With DFT-r2SCAN, we obtain for the (11-20) face of Cu2NiBa (R3m) (thickness t = 10.4 Å) a surface energy of 0.91 J/m².

Calculations on Sn2MnZr6 (P-62m) with WC yield a mean density of states in a window of roughly ±0.4 eV centred on E_F of 1.060 states/eV per atom.

Calculations on Sr4SiGe3F4 (Pm) with DFT-r2SCAN yield a direction-averaged hole mass m_h (harmonic mean) of 0.949 m0 and a ΔH_mix relative to SrGeF (R-3m) and SrSiF (R-3m) of 2.172 meV/atom.

Calculations on Bi_Te (site 6 of 8) in Hg5Cd3Te8 (Cm) (substitution level 1/16) with r²SCAN+D3(BJ)-ATM (remark: doubtful: the moment doesn't fit the electron count, so bands are partly filled on this k-mesh) yield a net spin magnetisation per cell of 0.667 μ_B and a largest atomic spin magnetic moment of 0.148 μ_B.

With EAM (force field), we obtain for the (10-11) surface of PdAu2 (R-3m) (8.6 Å film) a surface energy of 1.33 J/m².

Calculations on the (100) face of SiS2 (Pna21) (thickness t = 11.7 Å) with DFT (LDA) yield an E_vac − E_VBM of 6.50 eV.

With DFT-PBEsol, we obtain for the (001) face of Pd5Te2 (C2/m) (thickness t = 11.8 Å) (remark: doubtful: a label or description may not fit the structure that was computed) a mean density of states in a window of roughly ±0.2 eV centred on E_F of 0.640 states/eV per atom.

With SevenNet-l3i5 (machine-learned potential), we obtain for ZnMg2O3 (Cmc21) a formation energy from the elements of -2.23 eV/atom.

Calculations on the (100) face of PtLaMg (P4/nmm) (thickness t = 10.5 Å) with DFT-PBEsol yield a surface energy of 1.00 J/m².

Calculations on Br_O (2-fold site) in palmierite-type V2Sr3O8 (substitution level 1/16) with DFT-PBEsol yield a net spin magnetisation per cell of 1 μ_B and a largest atomic spin magnetic moment of 0.654 μ_B.

With DFT-PBEsol, we obtain for the (110) face of CuPdHf (I4mm) (thickness t = 7.1 Å) a workfunction of 4.35 eV.

With HSE06+D3(BJ), we obtain for Sn2TaSSe5 (Cm) a mean density of states in a window of roughly ±0.2 eV centred on E_F of 0.156 states/eV per atom.

With DFT-r2SCAN, we obtain for a substitutional vanadium impurity at the W site in CoRhW2 (I4/mmm) (substitution level 1/16) a mean density of states in a window of roughly ±0.4 eV centred on E_F of 0.570 states/eV per atom.

Calculations on In7P4As3 (Cm) with DFT-HSE06 yield a calculated largest energy gap near the Fermi level of 0.878 eV and a calculated gap between the highest occupied and lowest unoccupied levels of 0.878 eV.

Calculations on the (110) surface of Mg4In3Ga (P4/mmm) (11.3 Å film) with DFT (LDA) (remark: doubtful: it includes the strain energy of another functional's geometry) yield a surface energy of 0.74 J/m².

Calculations on Bi_Te (next to 2 Hf and 1 Zr) in ZrHf3S5Te3 (Pm) (substitution level 1/6) with MACE-MPA-0+D3(BJ) (machine-learned potential) yield a substitution energy E_sub of 1.16 eV.

With DFT-PBEsol, we obtain for CdAgCuSiTe4 (C2) a calculated band gap of 0.26 eV.

Calculations on the (100) face of Co3Ta (I4/mmm) (thickness t = 7.2 Å) with DFT-r2SCAN yield a workfunction of 4.34 eV.

Calculations on the (100) surface of K4OBr2 (I4/mmm) (12.8 Å film) with DFT-r2SCAN yield an EA of 1.26 eV.

With r²SCAN+SOC, we obtain for Ag_Li^0 in Bi2AgLiSe4 (P2/m) (32-atom host supercell, chemical potentials taken from the elemental phases) (remark: doubtful: it includes the strain energy of another functional's geometry) a ΔE_f of 1.93 eV.

With mTASK, we obtain for CsI2F (P4/mmm) a m_e* of 0.42 m0.

Calculations on Sb_Ta in Pd2Ta (Immm) (substitution level 1/9) with PET-OMAD-S (machine-learned potential) yield a substitution energy E_sub of 0.70 eV.

Calculations on Cu3Ag2 (P4/mmm) with DFT-PBEsol yield a volume of 13.5 Å³ per atom.

Calculations on Hf_Y in a sheet of YI3 (substitution level 1/8) with HSEsol yield an E_vac − E_VBM of 4.57 eV.

Calculations on the (010) face of AlZnLa (Pnma) (thickness t = 9.3 Å) with r²SCAN+SOC yield a workfunction of 3.38 eV.

With DFT-r2SCAN, we obtain for Pb_Si in A15 Nb3Si (Pm-3n) (substitution level 1/16) a mean density of states in a window of roughly ±0.4 eV centred on E_F of 0.991 states/eV per atom.

With PET-OMAD-S (machine-learned potential), we obtain for AuPb2I7 (P-1) a bulk modulus B of 12 GPa.

With DFT-r2SCAN, we obtain for Mn_V in corundum-type V2O3 (R-3c) (substitution level 1/16) a lattice constant a of 4.986 Å, a lattice parameter c of 13.96 Å, an average distance from the dopant site to its 6 nearest neighbors of 2.108 Å and a volumetric strain based on volume per atom of 0.125 %.

Calculations on Ca3RhCu (P21/m) with DFT-PBEsol yield a mean density of states in a window of roughly ±0.4 eV centred on E_F of 0.434 states/eV per atom.

Calculations on VTi3S8 (Immm) with DFT-r2SCAN yield a formation energy from the elements of -1.28 eV/atom.

With MACE-MPA-0 (machine-learned potential), we obtain for V_Ga^0 (site 6 of 8) in Ga8P3As5 (Cm) (32-atom host supercell, chemical potentials taken from the elemental phases) a ΔE_f of 2.53 eV.

Calculations on Sn2Si5CGe6 (P1) with DFT-PBEsol yield a lattice constant a of 3.885 Å, a unit cell dimension b of 8.777 Å and a lattice parameter c of 9.539 Å.